Calculated properties

We ran DFT-PBEsol on a (11-20) slab of RbNaPb₂As₂ (space group #156) (10.7 Å slab) and found that its ionization potential (IP) is 3.38 eV.